Simulation summary

HgCd4Te5 (space group I-4) | r²SCAN | bulk modulus B 40 GPa
o'-O5P2 (space group Pnma) | r2SCAN+rVV10 | theoretical density 2.98 g/cm³ | decomposition energy (negative if stable) -256 meV atom⁻¹ | atomisation energy per atom 5.21 eV/atom [measured: density 2720 kg/m³ (layer form); P4O10 (phase not stated): cohesive energy 6734.3 kJ/mol (298 K)]
Zr5O2N5 (space group C2/m), interstitial S | r²SCAN (remark: with one N atom pushed out of its site) | ΔV on adding one S atom 15.9 Å³
hexagonal BFeNb (space group P-62m), (20-21) facet | r²SCAN | surface energy σ 3.16 J/m^2
cubic Cd3MgTe4 (space group P-43m) | r2SCAN+rVV10 | theoretical density 5.27 g/cm³ | decomposition energy (negative if stable) 2 meV atom⁻¹ | atomisation energy per atom 2.61 eV/atom
La12Ni6Ga (space group Im-3), (110) surface, no spin | r²SCAN (remark: perhaps lowered by a distortion) | surface energy σ 0.82 J/m^2
trigonal Al36CP36 (space group P3m1), spin-paired calculation | r²SCAN | computed band gap 0.00 eV
tetragonal Mo4Si3V (space group I4/mcm), (100) facet | r²SCAN | surface energy σ 2.49 J/m^2
tetragonal In2S2Te (space group I41md) | the study of doping limits (r2SCAN+rVV10, against HSE06's band edges) | p-type Fermi-level pinning energy above the valence-band maximum 0.47 eV
Th3Ni3As4 (space group I-43d) | r²SCAN | bulk modulus B 128 GPa
trigonal MoNi15Si24 (space group P3m1), (20-21) facet, spin-paired calculation | r²SCAN | surface energy σ 1.64 J/m^2
hexagonal Ag5Ca3 (space group P-62m), (0001) facet | r²SCAN | surface energy σ 0.82 J/m^2